amorphous HfO2 with 6.7 OH groups/nm², surface Hf atom (bonded to 6 O; 1.7 Å below the adsorbate-free surface's top heavy atom; one of 3 alike) beside reacted SiH2 (turned into H3OSi (with OH from the slab, on O)), coverage = 0.84/nm2 by r2SCAN ΔSCF on r2SCAN+rVV10 geometries (remark: its lab check passed, but had no case like this; one small patch, and a learned potential made the glass; its calibration, in a metal, may not carry over; other products may be lower; less sure, as electrons probably drifted into a level that the hole pulls down; less sure for a transition metal in a compound) → Hf 4f7/2 binding energy (referenced to the vacuum level of the adsorbate-free surface, calibrated to one measured line) 19.89 eV